Calculated properties

Formula  Space group  System  Method  Remark  Result
diamond-cubic Ge  Fd-3m  interstitial Na  DD-RSH-CAM + a hydrogenic model with r2SCAN's band mass  an unsure finite-size correction; a lower state may be missing; spin-orbit coupling matters here, and is left out; too shallow, from the light mass at Γ; this method missed its lab check  (0/1+) defect level above the top of the valence band 0.71 eV; (0/1+) defect level below the bottom of the conduction band 0.00 eV
indium zinc oxide (amorphous, 2 In per 1 Zn)  -  O atom (bonded to 3 In; 3.35 Å from the defect) at an O vacancy (charge +2; the missing O was bonded to 3 In and 1 Zn; nearest metals In at 2.1 Å, In at 2.2 Å, Zn at 2.3 Å, In at 2.7 Å and Zn at 3.2 Å)  LAK on r2SCAN geometries  such values missed their lab check; a learned potential made the glass; includes a lasting rearrangement of the glass  ¹⁷O NMR quadrupolar coupling parameter C_Q 4.59 MHz
cubic In2O3  -  Zn_In, charge +1, spin 1, on the In site with 6 O at a mean 2.19 Å, about C2 symmetry, nucleus: O with 4 In at 2.14 to 2.29 Å, 2.66 Å from the atom with the most spin, mean of 2 alike  hybrid DFT (HSE06)  a lower, rearranged state exists  Np↑ − Np↓ in the atom's PAW sphere 0.088 electrons
amorphous In-Ga-Zn oxide (In:Ga:Zn = 2:1:1)  -  In atom (bonded to 5 O and 1 H; to 6 O without the defect; 2.07 Å from the defect) at an O vacancy holding two H (charge +2; as one H on metal and a hydroxyl; the missing O was bonded to 3 In and 1 Zn; nearest metals Zn at 1.8 Å, In at 2.1 Å, In at 2.4 Å, In at 2.4 Å and Ga at 3.8 Å)  LAK on r2SCAN geometries  such values missed their lab check, which had only other elements; a learned potential made the glass  ¹¹⁵In C_Q 328 MHz
3C-SiC  F-43m  Sn on Si's site, neutral, 1e20 defects/cm³  PBEsol (partly with r2SCAN force constants) + T-matrix and Boltzmann transport  the same calculation in r2SCAN missed its lab check; may not be converged in the phonon mesh; from a small supercell, whose images affect the defect strongly  kL (T = 300 K, boundary scattering length 20 nm) 30.5 W/(m K); kL (T = 300 K, boundary scattering length 100 nm) 67.2 W/(m K); kL (T = 300 K, boundary scattering length 1000 nm) 106 W/(m K)
organosilicate glass (SiCOH) with CH2 as a quarter of its bridges (modelled as Si32C16O48H32)  -  reaction Si-O + H2O → Si-OH + H-O of one molecule with one Si-O bond, at one 1.63 Å bond picked for a low transition state, with the attacked Si bonded to 4 O, and the leaving O to 2 Si at an angle of 134° to the bond  PBE0-D3(BJ) on r2SCAN+rVV10 geometries  the same calculation in r2SCAN+rVV10 missed its lab check on reaction energies; the glass is a bond-switching model  reaction energy ΔE referenced to the isolated molecule and the bare glass, negative if favorable 0.03 eV
oxygen vacancy with incorporated nitrogen near the interface between amorphous HfO2 and the amorphous InGaZn4O7 beneath it  -  0.9 Å into the amorphous InGaZn4O7 from interface 2  hybrid DFT (HSE06)  one site in one model  net spin moment, q = -1 0.00 Bohr magnetons; d_min of the N atom (bond to Zn, q = -1) 1.911 Å; IAO charge on the nitrogen atom (q = -1) -1.33 e
dissociative ionization of gaseous ZrCl(OH)2 into Zr(OH)2 + Cl⁺ + 2 e⁻ by electron impact  -  -  PBE0-D3(BJ)//ωB97X-D3(BJ)  not checked against measurements; a ground state's spin is unsure  thermodynamic threshold energy at 0 K 18.38 eV
substrate-free ultrathin HfO2 film (polar orthorhombic Pmn21 parent phase, (101) orientation, 6 cation layers)  -  indexed on a 3.4 × 5.1 × 3.8 Å cell, 1×2 cell, with 1 × (O²⁻ added on the positive face and O²⁻ taken off on the negative face) per 52 Å² cell  r2SCAN+rVV10  not checked against measurements; it may have no barrier to the lower form; only metastable  bond length averaged over cation layer 1 counting inward from the face toward which the polarization points 2.061 Å; bond length averaged over cation layer 2 counting inward from the face toward which the polarization points 2.126 Å; bond length averaged over cation layer 3 counting inward from the face toward which the polarization points 2.128 Å; bond length averaged over cation layer 4 counting inward from the face toward which the polarization points 2.143 Å; bond length averaged over cation layer 5 counting inward from the face toward which the polarization points 2.128 Å; bond length averaged over cation layer 6 counting inward from the face toward which the polarization points 2.037 Å
gas-phase abstraction pathway from SiCl4 + CH3 to SiCl3 + CH3Cl  -  -  transition-state theory with Eckart tunneling on CCSD(T)//ωB97X-D3(BJ)  this method's rates of abstraction were about tenfold off measurements  log10 of the high-pressure-limit rate constant (cm³ molecule⁻¹ s⁻¹) at 100 °C -31.3; log10 of the high-pressure-limit rate constant (cm³ molecule⁻¹ s⁻¹) at 200 °C -27.2; log10 of the high-pressure-limit rate constant (cm³ molecule⁻¹ s⁻¹) at 300 °C -24.6; log10 of the high-pressure-limit rate constant (cm³ molecule⁻¹ s⁻¹) at 400 °C -22.7
AlMe2(OiPr) adsorbed on bare amorphous InGaZnO4  -  coverage 0.86 per nm², intact  r2SCAN+rVV10  one small patch, and a learned potential made the glass  sum of the net atomic Bader charges over the adsorbate 0.13 e; ΔE_vac on adsorption -0.37 eV
metal-insulator-metal stack (amorphous HfO2, Ti3AlC(001) electrodes)  -  mean line of the regular C atoms inside the electrode in a stack  r2SCAN ΔSCF  one small model of the interface  carbon 1s photoelectron binding energy Eb below the Fermi level, calibrated to one experimental reference line 282.10 eV
Mo(N(CH3)2)4 adsorbed on Mo(111)  -  -  detailed balance with unit sticking on optB88-vdW//rev-vdW-DF2  the same calculation in rev-vdW-DF2 missed its lab check on binding energies  log10 of the desorption rate constant in s⁻¹ at 200 °C -16.0; log10 of the desorption rate constant in s⁻¹ at 300 °C -9.5; log10 of the desorption rate constant in s⁻¹ at 400 °C -4.9
bare Ru(0001)  -  reaction Si(nPr)Cl3 → SiC3H7Cl* + Cl* + Cl* (in which further bonds part too; Si(nPr)Cl3 = trichloro(propyl)silane), 1.01 nm² cell, gas at 10 Pa  transition-state theory on optB88-vdW//r2SCAN+rVV10  r2SCAN+rVV10 missed its lab check on sticking probabilities  activation energy for reaction out of the adsorbed state from the Arrhenius equation at 250 °C 0.43 eV; log10 of the first-order rate constant for reaction of the adsorbed species, in s⁻¹, at 250 °C 8.3; log10 of the reactive sticking probability at 250 °C -1.3
cubic Pd  Fm-3m, no. 225  intrinsic SF on (111), under 3% compressive strain along the plane's normal, counting the work against that constant stress  PBEsol on r2SCAN geometries  not checked against measurements  planar fault energy 205 mJ/m²
gas-phase reaction BiH2(OEt) → BiH2(OH) + C2H4  -  -  r2SCAN-D4//PBE0-D3(BJ)  not checked against measurements  reaction enthalpy ΔHr at T = 298 K 69.1 kJ/mol
β-Si3N4(0001) with 6.0 NH2 and 6.0 NH per nm²  -  reaction N-MoCl4* + N2H4 → N-MoCl3(NHNH2)* + HCl (co-reactant's ligand exchange; following N-H* + MoCl5 → N-MoCl4* + HCl; the grafted Mo is bonded to one N of the surface; one surface proton has also moved), 1.50 nm² cell  r2SCAN+rVV10  -  zero-point correction to E_ads before reaction 0.09 eV; difference in zero-point energy between the separated products and the separated reactants (products minus reactants) -0.11 eV
single gas-phase pair of neutral Fe and As atoms  -  lowest electronic state found, spin-unrestricted  scalar-relativistic Hartree-Fock  unlike r2SCAN's  number of unpaired electrons (nα − nβ) at r = 0.25 Å 3; number of unpaired electrons (nα − nβ) at r = 1.1 Å 5; number of unpaired electrons (nα − nβ) at r = 1.2 Å 5; number of unpaired electrons (nα − nβ) at r = 1.3 Å 5; number of unpaired electrons (nα − nβ) at r = 1.4 Å 5; number of unpaired electrons (nα − nβ) at r = 1.5 Å 5
gaseous Ta(NMe2)2  -  name: bis(dimethylamido)tantalum  ωB97M-V//ωB97X-D3(BJ)  -  ΔEel(doublet → quartet) 0.43 eV
the aqueous equilibrium [Cu(H2O)4]⁺ + C4H4NO2⁻ ⇌ [Cu(C4H4NO2)(H2O)] + 3 H2O  -  ligand, in any protonation state: succinimidate  ωB97M-V/SMD//B3LYP-D4 with no outer waters  this method missed its lab check; the method's mean absolute error on like measurements is 8.1 log units  log stability constant (log₁₀ K) at 25 °C 12.1; standard reaction Gibbs energy at 25 °C -69.0 kJ/mol
near-interface N dangling bond back-bonded to two Si for Si3N4 on Si(001)  -  0.1 Å into the amorphous Si3N4 from interface 2, Fermi level at the VBM of Si, against H2 molecules  DFT (r2SCAN)  one site in one model; not checked against measurements  E^f (q = +1), H-passivated site as reference 3.66 eV; E^f (q = 0), H-passivated site as reference 2.12 eV; E^f (q = -1), H-passivated site as reference 2.12 eV
SiCl4 adsorbed on AlN(10-10), with one NH2 on each top Al and one H on each top N  -  coverage 1.08 per nm², intact  ωB97M-V//r2SCAN+rVV10  not checked against measurements  adsorption energy, negative when adsorption is favourable -1.08 eV
alpha-quartz SiO2  P3221  Te on O's site, net spin 1 μB at charge +3 and 2 μB at charge +2  DD-r2SCAN  it has rearranged away from the named sites; an unsure charge correction  (2+/3+) defect level above the top of the valence band 1.98 eV; (2+/3+) defect level below the bottom of the conduction band 8.60 eV
unsupported (011) nanosheet comprising 8 cationic layers of orthorhombic Pca21-Hf0.5Zr0.5O2  -  polar axis c, Hf and Zr in alternate planes, with 1 × (O replaced by N on the positive face and O replaced by F on the negative face) per 37 Å² cell  PBEsol on r2SCAN+rVV10 geometries  not checked against measurements; rough, as the bare film leaves this phase  energy change from the bare film (per pair of charges put on the faces, taking up HF and NH3 and giving off H2O, negative if favorable) 1.780 eV